Computed values

1. L12 Ni3Fe (space group Pm-3m), Cu substituting for Fe, 1 in 8: RPBE (remark: doubtful) net spin moment of the cell 35.62 μB
2. AlLu2Y3O9 (space group P31m, trigonal): DFT-PBE volume 13.2 Å³ per atom
3. InAlAsSb (space group P2221), (110) surface, 4.4 Å film: DFT-PBE electron affinity 3.88 eV
4. Ge2BiSb3Te8 (space group Pm): DFT (LDA) (remark: doubtful: it includes the strain energy of another functional's geometry) formation energy -0.09 eV per atom
5. LaYAl2O6 (space group R32), Hf substituting for Y, 1 in 4: DFT-PBE net spin moment of the cell 0.924 μB, largest spin moment on one atom 0.396 μB
6. TiO2(001) surface (space group Pnma, orthorhombic), 9.0 Å thin film: DFT-PBEsol electron affinity 4.00 eV; vs experiment: TiO2 (phase not stated): electron affinity 4.1 eV
7. α-HGaO2 (space group Pnma), (010) surface, 4.5 Å film: DFT-PBEsol electron affinity 5.68 eV
8. Ir2B3(100) surface (space group C2/m, monoclinic), 5.2 Å thin film: DFT-PBE calculated band gap 0.00 eV
9. Mg2SiO4 (space group Fd-3m): DFT-r2SCAN calculated widest gap near the Fermi level 5.962 eV, calculated gap between filled and empty levels 5.962 eV; vs experiment: Mg2SiO4 (forsterite, Pnma): band gap 8.7 eV (300 K, normal-incidence specular reflectance)
10. Ga3In3Se2Te4 (space group Cm, monoclinic): HSE06@PBE calculated smallest direct gap 1.152 eV
11. In6PAs3Sb2 (space group P3m1, trigonal), neutral As self-interstitial, cell size N_atoms = 36: DFT-PBE largest shift of a host atom 0.503 Å
12. BeGePAs (space group R3m, rhombohedral): DFT (LDA) density of states within about 0.2 eV of the Fermi level 0.093 states/eV per atom
13. GeSi5N8 (space group R-3m, rhombohedral), Sn atom occupying a Si lattice site (6-fold site), site fraction 1/10: DFT-PBE lattice constant a 5.664 Å, lattice constant c 13.86 Å, mean distance from the doped site to its 6 nearest neighbours 2.081 Å, change in volume per atom 4.710 %
14. Ga2AsSb(11-20) surface (space group P3m1, trigonal), 4.2 Å thin film: DFT-HSE06 calculated smallest direct gap 2.188 eV; vs experiment: bulk GaAs0.5Sb0.5 (alloy, F-43m): band gap 0.81 eV
15. Li2TaNbO6 (space group R-3), (11-20) surface, 10.3 Å film: DFT-PBEsol electron affinity 3.90 eV
16. Cd3HgTe4 (space group P-43m): RPBE energy of mixing from CdTe and HgTe in the F-43m structure 3.445 meV/atom
17. GeSi3(010) surface (space group Imm2, orthorhombic), slab thickness 6.4 Å, H-passivated: PET-MAD-S 1.6 (machine-learned potential) surface energy relative to the bulk and H2 molecules 0.261 J/m²
18. AlB2-type ZrB2(11-20) surface (space group P6/mmm, hexagonal), 9.4 Å thin film: DFT-r2SCAN (remark: doubtful: it includes the strain energy of another functional's geometry) surface energy 3.55 J/m²
19. BiSbS3 (space group Cm, monoclinic): rev-vdW-DF2 volume 25.1 Å³ per atom
20. Mo3NbS8 (space group Pmm2, orthorhombic), neutral vacant S site (site 4 of 4), cell size N_atoms = 24: DFT-r2SCAN density of states within about 0.4 eV of the Fermi level 0.308 states/eV per atom
21. MoSTe, Sb atom occupying a Te lattice site in a sheet, doped with 14.3% antimony: DFT-PBE (remark: doubtful: the moment doesn't fit the electron count, so bands are partly filled on this k-mesh) calculated widest gap near the Fermi level 0.736 eV, calculated gap between filled and empty levels 0.000 eV
22. Y2Ti2GeSi (space group P4mm), Ga substituting for Ge, 1 in 4: DFT (LDA) density of states within about 0.4 eV of the Fermi level 1.107 states/eV per atom
23. Be2BrCl3 (space group Cm, monoclinic): r2SCAN+rVV10 hole mass (harmonic mean over directions) 3.491 m_e
24. Si3Ge2Sn (space group P3m1), (11-20) surface, 8.0 Å film, hydrogen-capped: DFT (LDA) (remark: doubtful: it includes the strain energy of another functional's geometry) surface energy relative to the bulk and H2 molecules 0.029 J/m²